- LaCu2ZnGa in I-4m2, tetragonal: r²SCAN cell volume per atom 18.2 Å³/atom